Compound & Space group & System & Theory & Remark & Result \\
\hline
C16H8N2 & P-1 & - & r2SCAN+rVV10 & - & theoretical smallest direct gap 1.598 eV \\
HfPdCuIn & #216 & - & LDA & - & volume 16 Å³ per atom \\
La2CoSn & Pnma & - & PBEsol & - & energy of formation -0.5 eV per atom \\
Ni$_2$Ag$_3$ & #139 & - & SevenNet-l3i5 (machine-learned potential) & - & bulk modulus 115 GPa \\
VNO$_5$ & #129 & - & HSE06+D3 & - & density 3.270 g/cm³; mean distance to the nearest neighbour 1.411 Å; lattice constant a 5.827 Å; lattice constant c 4.335 Å; mean distance from the N site to its 4 nearest neighbours 1.356 Å \\
C$_4$H$_6$ & #12 & (001) in-plane biaxial strain of -0.75% & HISS & doubtful & hole mass (harmonic mean over directions) 1.232 m_e \\
CuSn$_3$O$_4$ & #99 & (001) in-plane biaxial strain of +1% & vdW-DF & - & density of states within about 0.4 eV of the Fermi level 0.252 states/eV per atom \\
hexagonal zinc indium sulfide & #164 & - & r2SCAN+D3(BJ) & - & hole mass (harmonic mean over directions) 2.495 m_e \\